Computed values

## Wulff shape of monoclinic (P21/c) ZrO2, with water at a chemical potential of -1.5 eV from a free molecule's energy at 0 K, built from the faces (-101), (-111), (001), (010), (011), (100), (101), (110), (111)
r²SCAN+rVV10 results
remark: not checked against measurements
area share of the (101) faces: 3 %

## Wulff shape of non-polar orthorhombic (Pbcn) Hf0.5Zr0.5O2, with water at a chemical potential of -1.5 eV from a free molecule's energy at 0 K, built from the faces (001), (010), (011), (100), (101), (110), (111)
r²SCAN+rVV10 results
remark: not checked against measurements
area share of the (101) faces: 2 %